- [Au(H2O)4]³⁺ + C6H4N3⁻ ⇌ [Au(C6H5N3)(OH)(H2O)2]²⁺ + H2O in water, ligand, in any protonation state: benzotriazole: DLPNO-CCSD(T)/CBS//B3LYP-D4 plus ωB97M-V/SMD solvation with no outer waters (remark: the same calculation in ωB97M-V/SMD missed its lab check; the method's mean absolute error on like measurements is 9.5 log units) log10 of the binding constant at 25 °C 44.9
- RuAl (space group Pm-3m), V on Ru's site at the antiphase boundary on (110), with a shift of 1/2[1-11], after sliding sideways from the ideal structure: r2SCAN distance from V to its nearest atom (on the site nearest the fault plane) 2.495 Å, distance from V to its nearest atom (far from the fault) 2.707 Å, relaxation volume (far from the fault) 2.3 Å³
- methylated a-SiO2 (SiOCH model) with 2.8 Si-CH3 and 1.4 OH per nm², reaction OH* + PhCOOH → C7H5O2* + H2O (PhCOOH = benzoic acid), 10 Pa gas pressure, 1.45 nm² cell: transition-state theory on r²SCAN+rVV10 (remark: this method missed its lab check on sticking probabilities; one patch of a glass that a learned potential made; the slab may have a lower form) log10 of the net rate per site in s⁻¹, ignoring competing reactions (150 °C) -4.0, log10 of the net rate per site in s⁻¹, ignoring competing reactions (250 °C) -3.5, log10 of the net rate per site in s⁻¹, ignoring competing reactions (350 °C) -3.2, log10 of the net rate per site in s⁻¹, ignoring competing reactions (450 °C) -2.9
- Ru substituting for W in free-standing monolayer 2H-WSe2: HSE06 (remark: such sites, shapes and spins missed their lab check) net spin moment (charge +2) 0.0 μB, distance from the Ru atom to its nearest neighbour, Se (charge +2) 2.49 Å, Bader charge of the Ru atom (charge +2) 0.24 e, net spin moment (charge +1) 1 μB, distance from the Ru atom to its nearest neighbour, Se (charge +1) 2.44 Å, Bader charge of the Ru atom (charge +1) 0.27 e
- a-InGaZnO (In:Ga:Zn = 1:1:2), metal with a share of the trapped electrons at interstitial H (charge -1; with two electrons trapped on metals): r2SCAN (remark: such values missed their lab check, which had only other elements; a learned potential made the glass; some sites may ionize in a larger cell; some sites aren't minima in HSE06; most sites include a lasting rearrangement of the glass; most sites are probably less stable than at charge +1) size of the quadrupole coupling C_Q of ¹¹⁵In (mean over the 3 sites where it's bonded to 5 O) 176 MHz
- polar orthorhombic (Pca21) Hf0.5Zr0.5O2 with V on 6.25% of the cation sites and N on 3.12% of the anion sites, stress-free, one quasi-random Hf15Zr15V2O62N2 cell, single domain, axis 1 the long one and 3 along the polarization as counted from fluorite: LDA (remark: not checked against measurements; functionals disagree widely) piezoelectric constant e33 -3.21 C/m²
- Si(100)-(2×1) with a monolayer of hydrogen (one H on every dimerized Si), reaction Si-H* + AlMe2Cl → Si-AlMeCl* + CH4 (ligand exchange on a hydrogen-ended surface), cell area 1.18 nm²: transition-state theory on rev-vdW-DF2//r²SCAN+rVV10 (remark: not checked against measurements) log10 of the rate of crossing the barrier in s⁻¹ (from the gas at 1 Torr, per free site, 100 °C) -7.0, log10 of the rate of crossing the barrier in s⁻¹ (from the gas at 1 Torr, per free site, 200 °C) -5.5, log10 of the rate of crossing the barrier in s⁻¹ (from the gas at 1 Torr, per free site, 300 °C) -4.4, log10 of the rate of crossing the barrier in s⁻¹ (from the gas at 1 Torr, per free site, 400 °C) -3.7, log10 of the rate constant of crossing the barrier in s⁻¹ (from the adsorbed state, 100 °C) -2.6, log10 of the rate constant of crossing the barrier in s⁻¹ (from the adsorbed state, 200 °C) 0.5
- clean Ru(0001), reaction Ru(tmm)(CO)3 → C7H5O3Ru* + H* (by C-H scission; Ru(tmm)(CO)3 = tricarbonyl(trimethylenemethane)ruthenium) at a full inhibitor layer of pyridine (bound by pyridine → pyridine*; 2.5 per nm²), surface cell area 1.57 nm²: rev-vdW-DF2//r²SCAN+rVV10 (remark: not checked against measurements; the inhibitors move aside, over an unknown barrier) reaction energy (from the separated reactants to the adsorbed products) -0.06 eV
- cubic carbon (space group Fd-3m), H interstitial, ground-state configuration in each charge state: HSEsol lowest principal value of the elastic dipole (positive if it expands the crystal) (charge 0) 3.7 eV, middle principal value of the elastic dipole (positive if it expands the crystal) (charge 0) 3.7 eV, highest principal value of the elastic dipole (positive if it expands the crystal) (charge 0) 35.8 eV
- baddeleyite-type hafnia, complex of N substituting for O and Al substituting for Hf, charge +2, at a 3-fold site of O, C1 symmetry, local vibrational mode: the only one: r2SCAN share of the mode's kinetic energy (on the defect's N) 0.55, share of the mode's kinetic energy (on an O 1.43 Å from the defect's N) 0.29, share of the mode's kinetic energy (on an O 1.47 Å from the defect's N) 0.13, share of the mode's kinetic energy (on an Al 1.89 Å from the defect's N) 0.02
- gas-phase dissociative ionization e⁻ + SiMe2(NEtMe) → SiMe(NEtMe)⁺ + CH3 + 2 e⁻: B2GP-PLYP-D3(BJ)//ωB97X-D3(BJ) (remark: not checked against measurements) thermochemical threshold energy at 0 K 9.36 eV
- the gas-phase dissociative electron attachment e⁻ + TaO2 → TaO⁻ + O: r²SCAN-D4//ωB97X-D3(BJ) (remark: not checked against measurements) thermochemical threshold energy at 0 K 6.24 eV
- interstitial N atom in a symmetric Mo(110)/amorphous Al2O3/Mo(110) structure, interface 1, 1.3 Å from the electrode's surface plane, 8.9×10¹³ /cm²: r2SCAN (remark: one site in one model; only its sign was checked against measurements) shift of the electron barrier (positive if the effective work function rises) -0.08 eV
- SiHFBr⁺ + Cl + 2e⁻ channel in electron ionization of gaseous SiHFClBr: B2GP-PLYP-D3(BJ)//ωB97X-D3(BJ) (remark: not checked against measurements) thermochemical threshold energy at 0 K 12.62 eV
- amorphous Si3N4 surface with 4.3 NH2 nm⁻² and 4.3 NH nm⁻², reaction N-H* + WF6 → N-WF5* + HF at a full inhibitor layer of acetic acid (bound by AcOH + NH2* → C2H3O2* + NH3; 4.3 per nm²), less one molecule per cell,, 10 Pa gas pressure, 1.16 nm² cell: transition-state theory on rev-vdW-DF2//r²SCAN+rVV10 (remark: not checked against measurements; its edge-sharing tetrahedra may be unusually reactive; one patch of a glass that a learned potential made; the slab has a lower form; with estimated vibrations) log10 of the net rate per site in s⁻¹, ignoring competing reactions (250 °C) -6.8, log10 of the net rate per site in s⁻¹, ignoring competing reactions (400 °C) -5.4, log10 of the net rate per site in s⁻¹, ignoring competing reactions (550 °C) -4.4
- dissociative electron ionisation of isolated Sn(SiCl3)Cl3 (products: SnCl3, SiCl3⁺, 2 e⁻): ωB97M-V//ωB97X-D3(BJ) (remark: not checked against measurements) thermochemical threshold energy at 0 K 10.39 eV
- reaction Ir(CH3C(O)CHC(CH2)O)(acac)2* → Ir(acac)2* + CH3C(O)CHC(CH2)O* on Al/Ir-terminated IrAl(110), acac: acetylacetonate: rev-vdW-DF2 (remark: this method puts whole depositions too far uphill) reaction energy (each species adsorbed separately) -1.11 eV
- isolated system of one neutral beryllium atom and one neutral lutetium atom, in the lowest electronic state located: scalar-relativistic r²SCAN energy of the next electron configuration found above the lowest (0.2 Å apart) 0.85 eV, energy of the next electron configuration found above the lowest (0.25 Å apart) 0.49 eV, energy of the next electron configuration found above the lowest (0.3 Å apart) 0.06 eV, energy of the next electron configuration found above the lowest (0.4 Å apart) 0.27 eV, energy of the next electron configuration found above the lowest (0.45 Å apart) 0.56 eV, energy of the next electron configuration found above the lowest (0.5 Å apart) 0.82 eV
- amorphous InGaZnO4 (cooled at 270 K/ps), H atom (neighbours Ga at 1.51 Å (which has 3 O); nearest O at 2.24 and 2.64 Å) at an O vacancy holding one H (charge -1; as H on metal; the missing O was bonded to 2 In and 1 Ga; nearest metals Zn at 1.7 Å, In at 2.0 Å, In at 2.5 Å, Zn at 3.0 Å and Ga at 3.5 Å): LAK on r²SCAN geometries (remark: such values missed their lab check, which had only other elements; a learned potential made the glass; it may ionize in a larger cell; metals trap two of the electrons, and in HSE06 such forms are almost never as stable as charge +1) quadrupole coupling C_Q of ²H 0.101 MHz, field-gradient asymmetry η 0.05
- beta-Ga2O3 (space group C2/m), interstitial Ag: G₀W₀@r²SCAN + r²SCAN relaxation energies (remark: a lower state may be missing; less sure for a partly filled d or f shell; the host's gap may be too narrow; not converged with the cell's size; not checked against measurements) transition level above valence band (+2/+1) 1.07 eV
- amorphous In-Zn mixed oxide with a molar In-to-Zn ratio of 1:5, Zn atom (bonded to 5 O; to 4 O without the defect; 2.57 Å from the defect) at interstitial H (charge +1; as a hydroxyl; nearest metals Zn at 2.4 Å, Zn at 2.5 Å, Zn at 2.6 Å, Zn at 2.6 Å and Zn at 2.7 Å): r2SCAN (remark: such values missed their lab check; a learned potential made the glass; includes a lasting rearrangement of the glass) quadrupole coupling C_Q of ⁶⁷Zn -12.6 MHz, field-gradient asymmetry η 0.44
- amorphous In-Ga-Zn oxide (In:Ga:Zn = 1:3:6), O atom (neighbours Ga at 1.82 Å (which has 4 O), Zn at 1.87 Å (4 O), Zn at 1.90 Å (4 O); 2.68 Å from the defect) at interstitial H (charge -1; as H on metal; nearest metals Zn at 1.6 Å, Zn at 1.6 Å, In at 2.7 Å, Zn at 3.1 Å and Zn at 3.2 Å): LAK ΔSCF on r²SCAN geometries (remark: not checked against measurements; a learned potential made the glass; usually not the lowest form at this charge; includes a lasting rearrangement of the glass; without the cell's charged background, about 0.2 eV higher per unit of positive charge) core-level O 1s binding-energy shift (relative to its element's mean in the defect-free film) -0.60 eV
- tetragonal ordered Ge0.25Si0.75 (space group P-4m2), Mo interstitial, ordered alloy, chemical potentials referenced to the elemental phases: r²SCAN with HSE06 band edges (remark: a lower state may be missing; not checked against measurements) formation energy with Fermi level in mid gap 2.52 eV, most stable charge with Fermi level in mid gap 0.00 e
- rhombohedral PZT 50/50 (space group R3m), C substituting for O, at the 9b position surrounded by 1 Zr, 1 Ti and 1 Pb atoms at 2.19 Å on average, taking μ from the elemental phases: HSE06 (remark: an unsure finite-size correction; not checked against measurements) formation energy with Fermi level in mid gap 4.87 eV, most stable charge with Fermi level in mid gap 6 e, formation energy with Fermi level at valence band top (charge +6) -6.92 eV
- cyclo[C(C)CHCHCHCH](ads) + O(ads) → cyclo[C(C)CCHCHCH](ads) + OH(ads) on Rh(111): rev-vdW-DF2 (remark: this method missed its lab check) activation barrier from the separately adsorbed reactants 1.73 eV
- anatase-type TiO2 with Ti-site co-doping by 1 Be and 2 Sb per 8 formula units, lowest-energy configuration found, zero stress, space group P1, axes of the ideal anatase cell with a ≤ b: r²SCAN+rVV10 (remark: this method missed its lab check) soft-mode frequency along a 295 cm-1, soft-mode frequency along b 125 cm-1, soft-mode frequency along c 267 cm-1, soft-mode share of the ionic permittivity along a 0.22, soft-mode share of the ionic permittivity along b 0.25, soft-mode share of the ionic permittivity along c 0.11
- aqueous [Zn(H3SiO4)(H2O)5]⁺, octahedral, singlet, ligand bound by 1 O, protonated at O ×3; ligand, in any protonation state: silicate: ωB97M-V/SMD//B3LYP-D4 with no outer waters HOMO energy -10.610 eV, LUMO energy (may be a diffuse state) 0.343 eV, continuum solvation energy -335.2 kJ/mol, dipole moment (about the center of mass) 9.07 D
- cyclic surface species cyclo[CCHCHCHCH] on the mixed aluminum/scandium-terminated Al3Sc(111) face: RPBE//rev-vdW-DF2 (remark: the same calculation in rev-vdW-DF2 missed its lab check) formation energy (against CH4(g) and H2(g)) 6.45 eV
- isolated system of one neutral lithium atom and one neutral beryllium atom, in the lowest electronic state located: scalar-relativistic r²SCAN highest occupied orbital energy (1.2 Å apart) -4.39 eV, highest occupied orbital energy (1.3 Å apart) -4.01 eV, highest occupied orbital energy (1.4 Å apart) -3.68 eV, highest occupied orbital energy (1.5 Å apart) -3.41 eV, highest occupied orbital energy (1.6 Å apart) -3.20 eV, highest occupied orbital energy (1.8 Å apart) -2.91 eV
- AlCl(NH2)⁺ + NH2 + 2e⁻ channel in electron ionization of gas-phase AlCl(NH2)2: PBE0-D3(BJ)//ωB97X-D3(BJ) (remark: not checked against measurements) thermochemical threshold energy at 0 K 11.75 eV
- isolated system of one neutral scandium atom and one neutral platinum atom, most stable electronic state found within the spin-unrestricted approach: scalar-relativistic r²SCAN net number of unpaired spins (0.3 Å apart) 5, net number of unpaired spins (0.35 Å apart) 1, net number of unpaired spins (0.4 Å apart) 1, net number of unpaired spins (0.45 Å apart) 1, net number of unpaired spins (0.5 Å apart) 3, net number of unpaired spins (0.6 Å apart) 3
- perovskite polymorph of GdScO3, (001)-oriented film under -3% biaxial strain, space group P21/m, pseudocubic setting with a ≤ b: PBEsol on r²SCAN+rVV10 geometries (remark: not checked against measurements) mean Born effective charge of Gd along a 4.02 e, mean Born effective charge of Gd along b 3.56 e, mean Born effective charge of Gd along c 4.06 e, mean Born effective charge of Sc along a 4.22 e, mean Born effective charge of Sc along b 3.96 e, mean Born effective charge of Sc along c 3.96 e